Computed values

| formula | symmetry | theory | result |
|---|---|---|---|
| AgNbTe2 | Cm | r2SCAN+rVV10 | V/N 24.5 Å³ per atom |
| Pb2ZnO2Br2 | C2/m | r2SCAN+rVV10 | principal EFG component Vzz at the Pb site -23.2 ×10²¹ V/m²; EFG asymmetry parameter η at the Pb site 0.79; principal EFG component Vzz at the Zn site -16.0 ×10²¹ V/m²; EFG asymmetry parameter η at the Zn site 0.07; magnitude of the Zn quadrupole coupling constant 47.3 MHz; highest Zn NQR frequency 14.2 MHz |
| MgV3O8 | P21/c | r2SCAN+U | principal EFG component Vzz at the Mg site 1.61 ×10²¹ V/m²; EFG asymmetry parameter η at the Mg site 0.67; magnitude of the Mg quadrupole coupling constant 7.73 MHz; highest Mg NQR frequency 2.16 MHz |
| Sc6FeCo | I4/mmm | DFT-r2SCAN | average Bader charge of Sc 0.72 e; average Bader charge of Fe -2.20 e; average Bader charge of Co -2.14 e |
| Ca2Ag5 | Ibam | DFT-r2SCAN | real part of the dielectric function at 633 nm -13; imaginary relative permittivity (2nk) at 633 nm 7.1 |
| BaIn2Te2S2 | Cccm | r2SCAN+rVV10 | hole effective mass along the c axis 0.40 m0; mh* along a 1.6 m0; mh* (∥ b) 6.2 m0 |
| TiMnCo2Rh2Al2 | P-4m2 | DFT-r2SCAN | magnetic polarization J 0.56 T; spin polarization ratio at the Fermi level 88 % |
| Li2P3 | C2/m | r2SCAN shifted to the HSE06 gap | refractive index for 589 nm light polarised at an angle of 20° to the a-axis 2.98; n (E ∥ b, λ = 589 nm) 3.22; n(589 nm) at 44° from c 3.50 |
| Ba8Bi4O17 | P1 | DFT-HSE06 | calculated energy band gap 1.68 eV |
| TaV2Se4S2 | P3m1 | r2SCAN+rVV10 | magnetic moment on the tantalum atom 0.31 μ_B |
| C15H10Cl2N2O2 | P-1 | r2SCAN+rVV10 | effective mass of holes at an angle of 2° to [1−10] 1.3 m0; effective mass of holes at an angle of 4° to [111] 43 m0 |
| Ag3Zn | P4/mmm | DFT-r2SCAN | principal EFG component Vzz at the Zn site -0.99 ×10²¹ V/m²; EFG asymmetry parameter η at the Zn site 0.00; magnitude of the Zn quadrupole coupling constant 2.93 MHz; highest Zn NQR frequency 0.880 MHz |
| SrMg6In2 | P4/mmm | DFT-r2SCAN | free-carrier plasma energy without interband screening 5.50 eV; minimum principal-axis bare plasma energy ħω_p,min 5.33 eV; lowest volume plasmon energy Ep 10.81 eV; localized surface plasmon resonance quality factor −ε1/ε2 at 633 nm 0.94; solar-weighted absorptance of an optically thick sample 26 %; daylight transmission at 10 nm thickness 23 % |
| Fr2RbAsI6 | Fm-3m | r2SCAN + SOC | energy separation of the spin-split valence bands 0.00 meV; coefficient α of the SOC-induced valence-band spin splitting 0.00 eV Å; CB spin splitting 0.00 meV; spin-splitting coefficient αCB 0.00 eV Å |
| K2Pd3US6 | Fmmm | DFT-r2SCAN | theoretical density 4.72 g/cm3 |
| ScTi3Sn2N2 | P3m1 | DFT-r2SCAN | wavelength at the reflectance minimum 400 nm; reflectance at the dip 42 % |
| ScRhCuZn | F-43m | DFT-r2SCAN | reflectance at 450 nm 43 %; reflectance at 550 nm 43 %; reflectance at 633 nm 48 %; reflectance at 650 nm 50 % |
| Rb2FeF4 | I4/mmm | DFT-HSE06 | maximum absolute site-projected moment within Fe spheres 3.45 μ_B |
| Li4SnO4 | Cmcm | DFT-HSE06 | calculated lowest direct bandgap 4.50 eV; calculated electronic band gap Eg with SOC included 4.50 eV; calculated Eg^dir (with SOC) 4.50 eV |
| In2Se2S | I41md | r2SCAN+rVV10 | occupation n_5s per In atom 1.0; VBM-referenced center of mass of the occupied In 5s partial DOS -5.69 eV; occupation n_5p per In atom 1.5; occupation n_4p per Se atom 4.5; VBM-referenced center of mass of the occupied Se 4p partial DOS -2.12 eV; occupation n_3p per S atom 4.7 |
| C28H24N6NiO4S4 | P-1 | r2SCAN+rVV10 shifted to the HSE06 gap | refractive index for 589 nm light polarised at an angle of 46° to the a-axis 1.42; refractive index n at 18° from [010] (λ = 589 nm) 2.28; n(589 nm) at 30° from c 2.38 |
| La12MgNi6 | Im-3 | DFT-r2SCAN | absorptive part of the interband relative permittivity at 3 eV 12; absorptive part of the interband relative permittivity at 5 eV 4.6 |
| RbAgH2Cl4 | I222 | r2SCAN+rVV10 | magnitude of the Cl quadrupole coupling constant 22.8 MHz; highest Cl NQR frequency 12.0 MHz |
| Mn4RhPd3 | Pmmm | DFT-r2SCAN | elastic stiffness constant C44 108 GPa; elastic stiffness constant C55 62.7 GPa; elastic stiffness constant C66 110 GPa |
| Ba4Pu3O10 | C2/m | r2SCAN+U | net magnetic moment μ 0.00 μ_B/atom |
| CsTlHgBr6 | P312 | r2SCAN+rVV10 | VB1–VB2 splitting 0.00 eV |
| La2Pd3GaSn4 | P-4m2 | DFT-r2SCAN | free-carrier plasma energy without interband screening 4.34 eV; minimum principal-axis bare plasma energy ħω_p,min 2.68 eV; lowest volume plasmon energy Ep 12.58 eV; localized surface plasmon resonance quality factor −ε1/ε2 at 633 nm 0.17; solar-weighted absorptance of an optically thick sample 43 %; daylight transmission at 10 nm thickness 27 % |
| C14H24CuN2O10S4 | P-1 | r2SCAN+rVV10 | magnitude of the Cu quadrupole coupling constant 62.6 MHz; highest Cu NQR frequency 31.4 MHz |
| NH4NbO(C2O4)2·4H2O | P21/m | r2SCAN+rVV10 shifted to the HSE06 gap | refractive index for 589 nm light polarised at an angle of 41° to the a-axis 1.60; n(589 nm) at 30° from c 1.64; n (E ∥ b, λ = 589 nm) 1.80 |
| LiPuOSe | P4/nmm | DFT-r2SCAN | energy above the convex hull 2 meV atom⁻¹; E_coh 4.98 eV/atom; theoretical density 8.05 g/cm3; formation energy E_f calculated with spin–orbit coupling (SOC) -2.423 eV/atom |
| Y2Zn12Al5 | R-3m | DFT-r2SCAN | CIELAB lightness L* 87; colour parameter a* -1; b* coordinate in CIELAB colour space -1; chroma C* 1 |
| Co2WGa | P4/mmm | DFT-r2SCAN | E_f -0.05 eV/atom |